Computed values

Cu13Co2 (C2/m) by r2SCAN meta-GGA → ⟨dNN⟩ (Cu site, 8-fold coordination) 2.531 Å
monoclinic CoCuInSb (P2/m) by r2SCAN meta-GGA → ⟨dNN⟩ (Cu site, 8-fold coordination) 2.617 Å
monoclinic CuAsSe (P21/m) by r2SCAN meta-GGA → ⟨dNN⟩ (Cu site, 8-fold coordination) 2.798 Å